## Zn(OH)(H2O)2-OZn(OH)(H2O)2 in an aqueous medium, pre-attack state, target bond denoted by the dash
B3LYP-D4/C-PCM results
length of the Zn–O bond to the leaving group: 2.000 Å

## the first transition state in the aqueous cleavage of the Zn-O bond of Zn(OH)(H2O)2-OZn(OH)(H2O)2 (a cluster model of an oxide of In, Ga, Zn or Sn, such as IGZO or ITO) by H3PO4, 3 further explicit waters, etchant at 1 mol/L, a path on which the metal first binds the new group; at this point: Zn-O forms
B3LYP-D4/C-PCM results
internuclear distance of the nascent Zn–O bond: 2.654 Å
bond angle between the attacking and departing groups: 76 °